product complex of the gas-phase protolysis MnCp2 + HBr → MnCpBr + CpH, sextet | ωB97X-D3(BJ) | Mn-C distance (bond that the reaction breaks) 2.68 Å | Mn-C Mayer bond order (bond that the reaction breaks) 0.38 | H-Br distance (bond that the reaction breaks) 4.47 Å | H-Br Mayer bond order (bond that the reaction breaks) 0.00 | Mn-Br distance (bond that the reaction forms) 2.40 Å | Mn-Br Mayer bond order (bond that the reaction forms) 0.86